formula & symmetry & system & theory & remark & result & expt. \\
\hline
beryllium monosulfide & P4$_{2}$/mnm, tetragonal & - & RPA@r2SCAN & - & formation energy -1.3 eV per atom & BeS (zincblende, F-43m): formation enthalpy = -56 kcal/mol (298.15 K, solution calorimetry) \\
C$_{3}$Si$_{2}$Zr & Pmm2, orthorhombic & - & PET-MAD-S 1.6 (machine-learned potential) & - & shear modulus (Hill average) 77.22 GPa; Young's modulus (Hill average) 202.6 GPa; Poisson's ratio (Hill average) 0.312; longitudinal speed of sound in a polycrystal 8.238 km/s; transverse speed of sound in a polycrystal 4.308 km/s; elastic Debye temperature 623.3 K & - \\
HfLa$_{4}$ & R$\bar{3}$m, rhombohedral & 2 GPa & OFR2 & - & volume 29 Å³ per atom & - \\
CuSbSe & Pmn2$_{1}$, orthorhombic & - & HSE & doubtful: it includes the strain energy of another functional's geometry & formation energy -0.1 eV per atom & - \\